Calculated properties

We ran PET-MAD-S 1.6 (machine-learned potential) on tetragonal RbLi2VO4 in I-42m and found that its elastic tensor component C44 is 15.20 GPa, its Poisson's ratio (Voigt–Reuss–Hill average) is 0.325, its polycrystalline longitudinal elastic wave velocity v_l is 5.028 km s⁻¹, its polycrystalline transverse sound velocity is 2.558 km s⁻¹ and its Debye temperature from elastic constants is 359.9 K.